Computed values

Within DFT-LDA, neutral antisite Pd on the Cu sublattice (site 1 of 3) in PdAu4Cu3Sn4 in No. 12 (36-atom host supercell) is found to have a near-Fermi-level density of states (DOS, window half-width ≈ 0.4 eV) of 0.336 states/eV per atom.

Within HSEsol, a neutral missing Se atom (site 2 of 5) in a sheet of Sn3SSe5 (27-atom host supercell) is found to have a calculated largest Eg near the Fermi energy of 1.259 eV and a calculated highest occupied to lowest unoccupied eigenvalue gap of 0.252 eV.